Computed values

HfLaNaO₆Zr in Cm, no. 8 was studied in DFT-r2SCAN, where its E_mix (ref. NaLaZr₂O₆ and NaLaHf₂O₆, both Imm2) equals 0.440 meV/atom.